Calculated properties

| Crystal | System | Method | Remark | Isotropic C-13 hyperfine parameter of the atom with the largest spin population, charge 0 [MHz] |
|---|---|---|---|---|
| boron in place of silicon close to where SiO2 meets the polar surfaces of the 4H polytype of SiC | 1.5 Å into the amorphous SiO2 from interface 2, the C face, (000-1), of 4H-SiC against SiO2, at a site bonded to 1 C + 3 O | HSE | one site in one model; this method missed its lab check | 87.7 |